Calculated properties

PaO(IO$_{4}$) [Pna2$_{1}$] by r2SCAN => magnetic moment 0.00 μB/atom
Y2GeCl2 [R-3m] by r²SCAN+rVV10 => volume 26.3 Å³/atom